Calculated properties

Crystal & System & Functional & Remark & Shortest O–Hf bond length [Å] & max. O-Hf bond distance [Å] \\
\hline
amorphous HfO2 with a surface OH density of 6.7 nm⁻² & surface O atom (bonded to 3 Hf; 3.9 Å below the adsorbate-free surface's top heavy atom) beside reacted MoOCl4 (split into Cl3MoO (on O) and Cl (on Hf)), coverage 0.84 per nm² & r²SCAN+rVV10 & one small patch, and a learned potential made the glass; other products may be lower & 2.00 & 2.16 \\